Calculated properties

## Tl4TiS4 [P-1, #2]
r2SCAN+rVV10 results
shear modulus G: 8.1 GPa
Young's modulus: 21.6 GPa

## Mg3Ni2CuH3 [P-3m1, #164]
r2SCAN meta-GGA results
shear modulus G: 44 GPa
Young's modulus: 113 GPa

## Pr3Ga5O12 [Ia-3d]
DFT (PBEsol) results
shear modulus G: 77 GPa
Young's modulus: 199 GPa

## Nb12SnGeSb2 [Fm-3, #202]
r2SCAN meta-GGA results
shear modulus G: 68 GPa
Young's modulus: 182 GPa

## ThIr2Si2 [P4/nmm, #129]
r2SCAN meta-GGA results
shear modulus G: 92 GPa
Young's modulus: 240 GPa

## MnIrGa [I-4m2, #119]
r2SCAN meta-GGA results
shear modulus G: 39 GPa
Young's modulus: 107 GPa

## ZrNbSi [I4/mmm, #139]
r2SCAN meta-GGA results
shear modulus G: 64.9 GPa
Young's modulus: 171 GPa

## 2H-LiTaSe2 [P63/mmc]
r2SCAN meta-GGA results
shear modulus G: 52.9 GPa
Young's modulus: 129 GPa